When ordered Cd0.5Zn0.5S0.5Se0.5 in P3m1 is calculated with MACE-MPA-0+D3(BJ) (machine-learned potential), the formation enthalpy is -0.7 eV per atom. We ran PET-OMat-S (machine-learned potential) on the Li-Zn compound Li5Zn2 in R-3m and found that its formation enthalpy is -0.1 eV per atom.